Simulation summary

[r²SCAN] hexagonal Ho5Rh3 [P6_3/mcm]: main component Vzz of the EFG tensor at Rh = -7.60 ×10²¹ V/m², η of the EFG at Rh = 0.10
[r²SCAN] triclinic KPbHF6 [P1]: main component Vzz of the EFG tensor at K = -1.01 ×10²¹ V/m², η of the EFG at K = 0.92, magnitude of e²qQ/h at the K site = 1.47 MHz, highest NQR transition frequency for K = 0.833 MHz, main component Vzz of the EFG tensor at Pb = -22.0 ×10²¹ V/m², η of the EFG at Pb = 0.78
[r²SCAN] orthorhombic Ti6TaIr5 [Immm]: main component Vzz of the EFG tensor at Ta = 6.81 ×10²¹ V/m², η of the EFG at Ta = 0.65, magnitude of e²qQ/h at the Ta site = 522 MHz, highest NQR transition frequency for Ta = 107 MHz
[r²SCAN] Sr3Zn2 [Immm]: main component Vzz of the EFG tensor at Zn = 2.16 ×10²¹ V/m², η of the EFG at Zn = 0.93, magnitude of e²qQ/h at the Zn site = 6.38 MHz, highest NQR transition frequency for Zn = 1.71 MHz
[r²SCAN] scheelite-type potassium perrhenate: main component Vzz of the EFG tensor at K = -0.81 ×10²¹ V/m², η of the EFG at K = 0.00, magnitude of e²qQ/h at the K site = 1.19 MHz, highest NQR transition frequency for K = 0.593 MHz, main component Vzz of the EFG tensor at Re = 3.85 ×10²¹ V/m², η of the EFG at Re = 0.00
[r²SCAN] rhombohedral Fr2RaP2O6 [R-3m]: main component Vzz of the EFG tensor at O = 7.33 ×10²¹ V/m², η of the EFG at O = 0.27, magnitude of e²qQ/h at the O site = 4.54 MHz, highest NQR transition frequency for O = 1.34 MHz
[r²SCAN] tetragonal Ba3TaNb4O15 [P4/mbm]: main component Vzz of the EFG tensor at Ta = -9.70 ×10²¹ V/m², η of the EFG at Ta = 0.92, magnitude of e²qQ/h at the Ta site = 743 MHz, highest NQR transition frequency for Ta = 145 MHz, main component Vzz of the EFG tensor at Nb = 5.82 ×10²¹ V/m², η of the EFG at Nb = 0.44
[r²SCAN] cubic ZrTa2 [Fd-3m]: main component Vzz of the EFG tensor at Zr = 0.00 ×10²¹ V/m², main component Vzz of the EFG tensor at Ta = 3.61 ×10²¹ V/m², η of the EFG at Ta = 0.00, magnitude of e²qQ/h at the Ta site = 277 MHz, highest NQR transition frequency for Ta = 59.3 MHz
[r²SCAN] rhombohedral SrAg4Bi2 [R-3m]: main component Vzz of the EFG tensor at Sr = -1.21 ×10²¹ V/m², η of the EFG at Sr = 0.00, magnitude of e²qQ/h at the Sr site = 8.89 MHz, highest NQR transition frequency for Sr = 1.48 MHz, main component Vzz of the EFG tensor at Bi = 8.72 ×10²¹ V/m², η of the EFG at Bi = 0.00
[r²SCAN] hexagonal Zr5AgPb3 [P6_3/mcm]: main component Vzz of the EFG tensor at Ag = -1.00 ×10²¹ V/m², η of the EFG at Ag = 0.00, main component Vzz of the EFG tensor at Pb = 10.8 ×10²¹ V/m², η of the EFG at Pb = 0.87
[r²SCAN+rVV10] monoclinic zirconium tungstate (ZrW2O8) [C2/m]: main component Vzz of the EFG tensor at Zr = 4.09 ×10²¹ V/m², η of the EFG at Zr = 0.30, magnitude of e²qQ/h at the Zr site = 17.4 MHz, highest NQR transition frequency for Zr = 5.13 MHz, main component Vzz of the EFG tensor at W = -19.2 ×10²¹ V/m², η of the EFG at W = 0.99
[r²SCAN] SrIrO3 [C2/c]: main component Vzz of the EFG tensor at Sr = 4.56 ×10²¹ V/m², η of the EFG at Sr = 0.45, magnitude of e²qQ/h at the Sr site = 33.6 MHz, highest NQR transition frequency for Sr = 5.51 MHz
[r²SCAN+rVV10] monoclinic PtI3Br [Cc]: main component Vzz of the EFG tensor at Br = 63.1 ×10²¹ V/m², η of the EFG at Br = 0.06, magnitude of e²qQ/h at the Br site = 471 MHz, highest NQR transition frequency for Br = 236 MHz
[r²SCAN] IrCuIn2 [Amm2]: main component Vzz of the EFG tensor at Cu = 5.12 ×10²¹ V/m², η of the EFG at Cu = 0.97, magnitude of e²qQ/h at the Cu site = 27.2 MHz, highest NQR transition frequency for Cu = 15.6 MHz
[r²SCAN] Na3Mn2PuSe6 [C2/m]: main component Vzz of the EFG tensor at Mn = 0.23 ×10²¹ V/m², η of the EFG at Mn = 0.16, magnitude of e²qQ/h at the Mn site = 1.80 MHz, highest NQR transition frequency for Mn = 0.537 MHz
[r²SCAN] hexagonal Sr3La [P-6m2]: main component Vzz of the EFG tensor at La = 2.15 ×10²¹ V/m², η of the EFG at La = 0.00, magnitude of e²qQ/h at the La site = 10.7 MHz, highest NQR transition frequency for La = 2.30 MHz
[r²SCAN] monoclinic Ni2CuZn [Cm]: main component Vzz of the EFG tensor at Cu = 1.35 ×10²¹ V/m², η of the EFG at Cu = 0.75, magnitude of e²qQ/h at the Cu site = 7.19 MHz, highest NQR transition frequency for Cu = 3.91 MHz, main component Vzz of the EFG tensor at Zn = 2.30 ×10²¹ V/m², η of the EFG at Zn = 0.73
[r²SCAN+U] monoclinic CdCoP4O12 [C2/c]: main component Vzz of the EFG tensor at Cd = 3.44 ×10²¹ V/m², η of the EFG at Cd = 0.82, main component Vzz of the EFG tensor at Co = -9.16 ×10²¹ V/m², η of the EFG at Co = 0.87, magnitude of e²qQ/h at the Co site = 93.0 MHz, highest NQR transition frequency for Co = 18.3 MHz
[r²SCAN] monoclinic Y2Co2Si2C [C2/m]: main component Vzz of the EFG tensor at Si = 3.50 ×10²¹ V/m², η of the EFG at Si = 0.15, main component Vzz of the EFG tensor at C = -2.86 ×10²¹ V/m², η of the EFG at C = 0.54
[r²SCAN] orthorhombic Nd3SbO7 [Cmcm]: main component Vzz of the EFG tensor at Sb = 11.4 ×10²¹ V/m², η of the EFG at Sb = 0.13, magnitude of e²qQ/h at the Sb site = 150 MHz, highest NQR transition frequency for Sb = 44.8 MHz
[r²SCAN+rVV10] monoclinic ordered Rb1.5Na0.5CeS3 [C2/m]: main component Vzz of the EFG tensor at Na = 0.42 ×10²¹ V/m², η of the EFG at Na = 0.35, magnitude of e²qQ/h at the Na site = 1.06 MHz, highest NQR transition frequency for Na = 0.543 MHz, main component Vzz of the EFG tensor at Ce = 5.26 ×10²¹ V/m², η of the EFG at Ce = 0.09
[r²SCAN] monoclinic FeCo3 [P2/m]: main component Vzz of the EFG tensor at Fe = -1.24 ×10²¹ V/m², η of the EFG at Fe = 0.42
[r²SCAN+rVV10] cubic K6RaBr8 [Fm-3m]: main component Vzz of the EFG tensor at K = 0.143 ×10²¹ V/m², η of the EFG at K = 0.92, magnitude of e²qQ/h at the K site = 0.208 MHz, highest NQR transition frequency for K = 0.118 MHz, main component Vzz of the EFG tensor at Ra = 0.00 ×10²¹ V/m²
[r²SCAN] orthorhombic ZrPd6Al5 [Cmmm]: main component Vzz of the EFG tensor at Zr = -2.08 ×10²¹ V/m², η of the EFG at Zr = 0.44, magnitude of e²qQ/h at the Zr site = 8.84 MHz, highest NQR transition frequency for Zr = 2.56 MHz
[r²SCAN+rVV10] monoclinic Cs2PbCe2Se6 [C2/m]: main component Vzz of the EFG tensor at Cs = -9.75 ×10²¹ V/m², η of the EFG at Cs = 0.33, magnitude of e²qQ/h at the Cs site = 0.809 MHz, highest NQR transition frequency for Cs = 0.171 MHz, main component Vzz of the EFG tensor at Pb = -2.54 ×10²¹ V/m², η of the EFG at Pb = 0.38
[r²SCAN] rhombohedral Na4Sc3SbSe8 [R-3m]: main component Vzz of the EFG tensor at Sc = 0.46 ×10²¹ V/m², η of the EFG at Sc = 0.14, magnitude of e²qQ/h at the Sc site = 2.44 MHz, highest NQR transition frequency for Sc = 0.521 MHz, main component Vzz of the EFG tensor at Sb = -2.16 ×10²¹ V/m², η of the EFG at Sb = 0.00
[r²SCAN] monoclinic AgHfGe2O7 [C2]: main component Vzz of the EFG tensor at Ag = -11.7 ×10²¹ V/m², η of the EFG at Ag = 0.15, main component Vzz of the EFG tensor at Hf = 14.6 ×10²¹ V/m², η of the EFG at Hf = 0.23, magnitude of e²qQ/h at the Hf site = 1189 MHz, highest NQR transition frequency for Hf = 253 MHz
[r²SCAN] orthorhombic MgNiGe [Pnma]: main component Vzz of the EFG tensor at Mg = -0.90 ×10²¹ V/m², η of the EFG at Mg = 0.50, magnitude of e²qQ/h at the Mg site = 4.31 MHz, highest NQR transition frequency for Mg = 1.24 MHz, main component Vzz of the EFG tensor at Ni = 3.00 ×10²¹ V/m², η of the EFG at Ni = 0.69
[r²SCAN] orthorhombic Ti5Co6Pd [Cmmm]: main component Vzz of the EFG tensor at Pd = 1.14 ×10²¹ V/m², η of the EFG at Pd = 0.79, magnitude of e²qQ/h at the Pd site = 18.1 MHz, highest NQR transition frequency for Pd = 4.97 MHz
[r²SCAN] triclinic Pd4Cu4Ag [P-1]: main component Vzz of the EFG tensor at Ag = 3.73 ×10²¹ V/m², η of the EFG at Ag = 0.34
[r²SCAN] Sc4Ru3Ag [R-3m]: main component Vzz of the EFG tensor at Ag = -0.62 ×10²¹ V/m², η of the EFG at Ag = 0.00
[r²SCAN] tetragonal CaLa2Pd4Ga3 [P-4m2]: main component Vzz of the EFG tensor at Ca = 2.83 ×10²¹ V/m², η of the EFG at Ca = 0.00, magnitude of e²qQ/h at the Ca site = 2.79 MHz, highest NQR transition frequency for Ca = 0.598 MHz, main component Vzz of the EFG tensor at La = -5.43 ×10²¹ V/m², η of the EFG at La = 0.61